Simulation summary

r2SCAN meta-GGA predicts that Dy2S5Zr (Pnma) has an equilibrium crystal shape (ECS) elongation of 1.09, an equilibrium morphology flatness of 1.31, a Wulff area ratio A_{hkl}/A_total for the dominant form of 23 %, a mean specific surface energy of the Wulff polyhedron of 0.73 J m-2, a ΔE_f (5 nm particle) of -2.072 eV per atom and a sphericity (Wulff construction) of 0.93.